First-principles data

At the r2SCAN+rVV10 level, Ag2CdSnTe2Se2 (Fmm2) shows a bulk modulus of 47 GPa.
At the the study of adsorption in HSE06 (starting from r2SCAN's structures) level, the (0001) facet of hexagonal perovskite-related Ba7Nb4MoO20 (slab: large) shows an adsorption energy of CO by HSE06 of -0.17 eV.
According to r²SCAN, the (201) facet of Mg2MnPd6 (P42/mnm) has a surface energy of 1.5 J/m².
According to r2SCAN+rVV10, LaAlGe2O7 (P21/c) has a volume of 12 Å³ per atom.
At the r²SCAN level, sodium dimolybdate (P-1) shows a net magnetic moment of 0.0 μB per atom.
According to r²SCAN, the (101) facet of ordered Ag2Mg0.875Hg0.125GeO4 (I-4) has a surface energy of 0.8 J/m².
According to r²SCAN, La2SiAs (Cmcm) has a net magnetic moment of 0.0 μB per atom.
According to r²SCAN, the (100) facet of NaInTe2 (I4/mcm) (remark: on (100), C next to In, H to Te) has a barrier to splitting adsorbed CH4 in r2SCAN of 2.49 eV, a barrier to splitting gaseous CH4 in r2SCAN of 2.405 eV, an energy of CH4's fragments side by side in r2SCAN of 1.76 eV and a transition-state energy for splitting CH4 in r2SCAN of 2.41 eV.
According to r²SCAN, the (130) facet of NaCaTa2O6 (Cmmm) has a surface energy of 1.1 J/m².
According to r2SCAN+rVV10, FeRh2Te4 (C2/m) has a largest atomic moment of 3.08 μB, a magnetisation of 0.00 T, a size of the spin polarisation at Fermi level of 0.00 % and a lead of parallel spins over the best other order of -79 meV per magnetic atom.
According to PBEsol, the (221) facet of Heusler MgNi2In (without spin polarization) has a surface energy of 1.5 J/m².
At the r²SCAN level, the (001) facet of CuPt2S4 (P2/m) (remark: may be polar) shows a surface energy of 0.8 J/m².
At the the study of doping limits (r2SCAN, against HSE06's band edges) level, CuIn5Se4S4 (P-42m) shows a n-type doping limit below the conduction-band bottom of -0.20 eV and a p-type doping limit above the valence-band top of 0.93 eV.
According to r²SCAN, a dilute As solute in Zr2TiN3 (Immm) has a heat of solution of As on N's site of 1.96 eV, a heat of solution of As on N's site at saturation of 3.64 eV and a change of volume by one atom of As on N's site of 15.7 Å³.
At the r²SCAN level, the (010) facet of betaII-lithium zinc silicate shows a surface energy of 0.6 J/m².
At the PET-MAD level, CaNi3ZnAl (P-62m) (temperature: 800) shows a difference between the largest and the smallest expansion along the cell's axes, from 300 K to 800 K, in dynamics under a universal potential of 9.1 10⁻⁶/K.
At the r²SCAN level, the (100) surface of Co3SnB (Pm-3m) shows an adsorption energy of F by r2SCAN of -0.647 eV.
At the r2SCAN, against HSE06's band edges level, a substitutional Na impurity at the Ca site (Na_Ca) in layered perovskite calcium pyroniobate (P21) shows a defect's donor level, below the conduction-band bottom of 3.42 eV, a defect's deepest level, from the nearer band edge of 1.18 eV, a defect's acceptor level, above the valence-band top of 1.18 eV, a defect's classical barrier to capture of 0.62 eV and a peak energy of the acceptor's emission of 1.96 eV.
According to r2SCAN+rVV10, the (100) facet of Ag2HgGeSe2S2 (C2) has an ionization potential of 5.3 eV.
At the HSE06 level, ordered BaZr0.125Ti0.875O3 (I4mm) shows a net magnetic moment of 0.0 μB per atom.
According to r²SCAN, interstitial He in NiRu5 (Amm2) (remark: in a cell of 24 atoms) has a binding energy of one added He atom of -4.31 eV and a volume that one added He atom takes up of 5.8 Å³.
According to DD-r2SCANH, Sc4Ti3O12 (P-1) has a theoretical band gap of 5.0 eV.
At the r²SCAN level, Pb4Ti3TeO13 (R3m) shows a net magnetic moment of 0.0 μB per atom.
At the HSE06 level, Sr5Ca3Si4 (Pm) shows a theoretical band gap of 0.8 eV.
At the r2SCAN+rVV10 level, K4MgF6 (R-3c) shows a volume of 16 Å³ per atom.
At the HSE06 level, RbCd(NO2)3 (R3) shows a theoretical least direct gap of 4.13 eV.
At the r²SCAN level, CoBe3 (P4/mmm) shows a largest atomic moment of 0.89 μB, a magnetisation of 0.00 T, a size of the spin polarisation at Fermi level of 0.00 % and a lead of parallel spins over the best other order of -59 meV per magnetic atom.
At the r²SCAN level, ZrMnGe (Pnma) shows a net magnetic moment of 0.0 μB per atom.
At the r2SCAN+rVV10 level, BeAl2SiN4 (Pc) shows a bulk modulus of 223 GPa.
At the HSE06 level, BaZnGaF7 (P21/c) shows a theoretical band gap of 7.4 eV.
At the a fit to the RPA's screening (on r2SCAN's bands) level, Na2HgO2 (I4/mmm) shows an inverse range of the screening of 1.27 Å⁻¹.
According to r²SCAN, HfVMo (Imma) (remark: 79% if the elements aren't told apart) has a share of the equilibrium shape on its main form of face of 30 %.